Relaxed structures from a DFT study of C on O's site next to Zr on Hf's site in HfO2 (P21/c); on the O site with 4 Hf at a mean 2.20 Å

They can include metastable forms, forms that only their symmetry keeps from distorting, and reference structures, such as a clean host or a free molecule. Many lattices were held, and may come from another functional. Learned potentials proposed many of the starting structures, and made any amorphous part.

A supercell with the defect (1 C, 47 Hf, 95 O and 1 Zr atoms, charge -1, net moment 1 μB), relaxed in HSE06:
144
Lattice="-4.2489 10.3633 -5.2169 4.2489 10.3633 5.2169 11.0918 -5.1816 -5.2374" pbc="T T T"
Hf 7.736 5.445 -8.923
O 6.155 6.534 -7.94
O 6.655 3.858 -7.691
O 6.653 9.033 -7.73
O 8.485 11.236 -7.056
O 8.489 0.878 -7.05
O 3.359 6.056 -7.029
O 8.49 6.062 -6.989
Hf 5.082 4.963 -6.756
Hf 5.077 10.143 -6.76
Hf 7.302 2.375 -6.324
Hf 2.185 7.555 -6.307
Hf 7.302 7.559 -6.306
O -1.138 8.582 -6.071
O 9.009 -1.701 -6.031
O 3.905 3.464 -6.02
O 9.026 3.455 -6.038
O 3.909 8.638 -6.031
O 9.021 8.648 -6.028
O 10.836 -3.855 -5.361
O 10.85 1.265 -5.355
O 10.858 11.546 -5.356
O 5.735 1.26 -5.343
O 0.639 6.423 -5.335
O 5.736 6.437 -5.336
O 10.857 6.432 -5.34
O 0.621 11.615 -5.336
O 5.706 11.612 -5.349
O 6.213 3.925 -5.105
O 1.117 9.109 -5.104
O 6.216 9.108 -5.119
O 8.017 12.059 -4.469
O 8.044 1.722 -4.429
O 2.935 6.904 -4.419
O 8.035 6.916 -4.409
O -2.175 12.113 -4.422
O 2.925 12.084 -4.422
Hf 9.766 -2.368 -4.154
Hf 9.762 2.808 -4.155
Zr 9.772 13.196 -4.178
Hf 4.648 2.809 -4.141
Hf -0.476 7.995 -4.145
Hf 4.651 7.988 -4.145
Hf 9.768 7.984 -4.147
Hf -0.456 13.174 -4.14
Hf 4.651 13.162 -4.149
Hf 6.87 0.219 -3.706
Hf 11.99 0.219 -3.715
Hf 1.757 5.399 -3.699
Hf 6.869 5.398 -3.702
Hf 11.99 5.392 -3.703
Hf 1.756 10.575 -3.694
Hf 6.875 10.58 -3.711
Hf 11.985 10.579 -3.722
Hf 6.87 15.76 -3.7
O 8.585 -0.865 -3.425
O 3.479 4.316 -3.418
O 8.584 4.315 -3.43
O -1.603 9.517 -3.403
O 3.482 9.496 -3.422
O 8.594 9.494 -3.424
O 3.488 14.669 -3.435
O 8.56 14.671 -3.397
O 5.308 1.337 -2.733
O 10.414 1.33 -2.745
O 0.193 6.52 -2.729
O 5.305 6.518 -2.73
O 10.415 6.513 -2.735
O 0.198 11.702 -2.719
O 5.308 11.694 -2.732
O 10.437 11.686 -2.729
O 5.303 16.879 -2.732
O 5.79 -1.336 -2.509
O 5.782 3.848 -2.501
O 10.88 3.845 -2.52
O 0.674 3.851 -2.498
O 0.69 9.029 -2.493
O 5.786 9.023 -2.507
O 10.898 9.023 -2.513
O 0.673 14.204 -2.5
O 5.786 14.203 -2.505
O 2.511 0.869 -1.815
O 7.607 0.865 -1.818
O 7.607 6.043 -1.808
O 2.501 6.055 -1.814
O 12.726 6.065 -1.827
O 2.505 11.226 -1.81
O 7.619 11.238 -1.825
O 2.505 16.355 -1.816
Hf 4.218 -0.226 -1.535
Hf -0.896 4.97 -1.529
Hf 4.219 4.969 -1.531
Hf 9.329 4.963 -1.538
Hf -0.896 10.146 -1.522
Hf 4.222 10.145 -1.535
Hf 9.338 10.153 -1.546
Hf -0.891 15.32 -1.526
Hf 4.218 15.322 -1.534
Hf 1.329 2.374 -1.091
Hf 6.436 2.372 -1.091
Hf 11.539 2.362 -1.105
Hf 1.326 7.559 -1.089
Hf 6.441 7.558 -1.091
Hf 11.554 7.557 -1.097
Hf 1.329 12.732 -1.08
Hf 6.442 12.738 -1.091
Hf 1.317 17.928 -1.101
O 3.052 3.466 -0.813
O 8.155 3.451 -0.823
O 13.186 3.499 -0.839
O 3.048 8.643 -0.808
O 8.162 8.64 -0.82
O 3.058 13.801 -0.811
O 4.878 6.438 -0.122
O 9.984 6.44 -0.128
O 4.879 11.612 -0.121
O 0.239 3.945 0.109
O 5.357 3.924 0.106
O 10.45 3.927 0.1
O 0.243 9.104 0.115
O 5.358 9.106 0.097
O 10.464 9.112 0.098
O 0.253 14.254 0.118
O 5.356 14.279 0.112
C 0.316 19.472 0.123
O 2.071 6.901 0.793
O 7.18 6.911 0.801
O 12.293 6.905 0.789
O 2.079 12.068 0.799
O 7.182 12.086 0.793
O 2.084 17.248 0.793
Hf 3.788 7.99 1.078
Hf 8.901 7.99 1.071
Hf 3.789 13.164 1.082
Hf 6.018 5.394 1.526
Hf 6.005 10.577 1.52
O 2.614 4.312 1.796
O 2.605 9.48 1.815
O 7.736 9.505 1.784
O 2.613 14.664 1.805
O 4.44 6.515 2.482
O 4.451 11.701 2.492
O 4.925 9.033 2.685
Hf 3.349 10.137 3.721
